DFT results

| crystal | symmetry | case | theory | remark | result |
|---|---|---|---|---|---|
| Zn2SnSiO6 | R3 | +3% biaxial strain in the (11-20) plane | r2SCAN | - | unit-cell edge length c 13.66 Å; crystal density 6.082 g/cm^3; ⟨d_NN⟩ 1.875 Å; shortest Sn–X distance (X in the first shell) 2.036 Å; distance from Sn to its farthest first-shell neighbor 2.178 Å; (112̄0) out-of-plane strain -2.266 % |
| WSi | No. 187 | - | PBE | - | atomic volume 15.0 A^3/atom |
| ordered ZnS₀.₁₂₅Se₀.₅Te₀.₃₇₅ | No. 156 | - | PET-OMat-S (machine-learned potential) | without LO-TO splitting | highest Γ-point phonon frequency 298 1/cm |
| YIn₃N₄ | No. 65 | - | MACE-MPA-0 (machine-learned potential) | - | frequency of the lowest Γ-point optical mode (negative values denote imaginary frequencies) 92.69 1/cm |
| Zn2SSe | P3m1 | +1% biaxial strain in the (0001) plane | PBE | - | atomic volume 22.1 A^3/atom |
| In₂MnFeO₆ | No. 187 | strained +3.38% in shear between [0001] and [11̄00] | LDA | - | magnetic moment 0.86 μ_B/atom |
| ordered AlSe₀.₅S₀.₅ | No. 186 | - | PET-OMat-S+D3(BJ) (machine-learned potential) | - | atomic volume 23.0 A^3/atom |
| Ni3Ga4 | C2/m | on the lattice of Ni3Al4 | PBE | - | DOS within ~0.2 eV of E_F 0.495 states/eV per atom |